triclinic Ca3Cr3(PO4)4 (space group P-1, #2) / r2SCAN+U / Bader volume averaged over Ca sites 12.3 Å^3 / Bader volume averaged over Cr sites 11.7 Å^3 / Bader volume averaged over P sites 2.8 Å^3 / Bader volume averaged over O sites 15.4 Å^3